Simulation summary

1. SiO2 (amorphous, Si:OH = 6:1, model formula Si36O75H6), reaction Si-OH + NH3 → Si-NH2 + H2O of one molecule with one Si-OH bond, at one 1.61 Å bond selected for a low transition-state energy, attacked Si coordinated by 4 O, leaving O by 1 H and 1 Si, Si–O–H angle 131°: r2SCAN+rVV10 (remark: the glass is a bond-switching model; the highest of 2 saddles) calculated gamma-point energy gap of the simulation cell at the TS geometry 5.60 eV
2. Sc2O3 in the amorphous state, reaction Sc-O + H2O → Sc-OH + H-O of one molecule with one Sc-O bond, one scissile bond of 2.02 Å selected for a low-lying transition state, with 6 O around the target Sc and 3 Sc around the leaving O, whose other bonds are at 98° and 123° to it: PBE0-D3(BJ) on r2SCAN+rVV10 geometries (remark: a learned potential made the glass; the attacked bond doesn't fully break) calculated gamma-point energy gap of the simulation cell at the TS geometry 6.38 eV, calculated HOMO–LUMO gap of the product cell at Γ 6.41 eV